According to PBEsol ΔSCF on r²SCAN geometries, a Ta atom (bonded to 5 N at 2.18 to 2.34 Å; 1.9 Å from the defect's centre; 4.4 Å into the electrode from the electrode's other outer plane) at an N vacancy (4.4 Å into the electrode from the electrode's outer plane) in a stack of amorphous SiO2 layer between (001)-oriented TaN electrodes with an additional 4.0 oxygen atoms per square nanometre (remark: atoms' shifts narrowly missed their lab check; one small model of the interface) has a difference of the Ta 4f binding energy from that of gaseous TaF5 (the solid's counted from the Fermi level, and the gas's from the vacuum level) of -11.76 eV, a core-level Ta 4f binding-energy shift (relative to the mean line inside the electrode without the defect) of -0.40 eV, an initial-state part of the Ta 4f shift (relative to the mean line inside the electrode without the defect) of -0.47 eV and a final-state (screening) part of the Ta 4f shift (relative to the mean line inside the electrode without the defect) of 0.07 eV. According to LAK ΔSCF on r²SCAN geometries, a Ta atom (bonded to 1 H at 1.78 Å, 2 O at 2.03 to 2.10 Å and 5 N at 2.25 to 2.44 Å; bonded to the added H; 0.5 Å outside the electrode's outer plane) at interstitial H (1.8 Å into the amorphous HfO2 from the electrode's outer plane) in a stack of amorphous HfO2 layer between (001)-oriented TaN electrodes with an additional 4.8 oxygen atoms per square nanometre (remark: atoms' shifts narrowly missed their lab check; one small model of the interface; the stack has a lower, rebuilt form) has a difference of the Ta 4f binding energy from that of gaseous TaF5 (the solid's counted from the Fermi level, and the gas's from the vacuum level) of -10.70 eV and a core-level Ta 4f binding-energy shift (relative to the mean line inside the electrode without the defect) of 1.08 eV.